First-principles data

Task: estimate the r2SCAN meta-GGA result for K2PO2N (Cmcm).
Answer: CBM effective mass 0.53 mₑ

Q: What does r2SCAN meta-GGA give for Ce2AsON (P3m1)?
A: The CBM effective mass is 8.10 mₑ.

Q: What does r2SCAN+rVV10 give for KFeZrSe3 (P21/m)?
A: The CBM effective mass is 0.87 mₑ.

Q: What does HSE06 hybrid DFT give for 6H-perovskite Ba3MgIr2O9?
A: The CBM effective mass is 9.30 mₑ.

Q: What does r2SCAN meta-GGA give for CdPdF4 (I4/mcm)?
A: The CBM effective mass is 2.80 mₑ.

Q: What does r2SCAN+rVV10 give for C12H13N3O (P-1)?
A: The CBM effective mass is 12.00 mₑ.

Q: What does r2SCAN meta-GGA give for Y2GeO5 (P21/c)?
A: The CBM effective mass is 0.51 mₑ.

Task: estimate the r2SCAN+U result for LiNiMnO4 (Imma).
Answer: CBM effective mass 2.30 mₑ